{"formula": "ScInTe2", "sg": "No. 166", "xc": "hybrid DFT (HSE06)", "calculated band gap [eV]": 0.0}